Simulation summary

WMoS4, sheet, +1% uniaxial strain in its plane, at right angles to a shortest lattice vector by DFT-r2SCAN -> lateral strain ε_lat (in-plane) -0.239 %
Ta5CrC3Si3 [Cm] by DFT-PBEsol -> ΔH_f -0.3 eV per atom
trigonal In₃GaN₃As [P3m1, No. 156], biaxially strained by +2% in the (112̄0) plane by SevenNet-0 (machine-learned potential) (remark: doubtful: it relaxed to a cell whose proportions differ from the given one's by over 8%) -> elastic strain energy 3.911 meV atom⁻¹, mean biaxial stress (tension positive) 1.848 GPa
rhombohedral Sc₂InGaSe₆ [R3, No. 146], biaxially strained by +1% in the (0001) plane by GLLB-SC -> hole conductivity effective mass (directional harmonic mean) 0.734 m0